Computed values

orthorhombic TaI4Br in #59; r2SCAN+rVV10; calculated minimum vertical gap between the valence and conduction bands 1.74 eV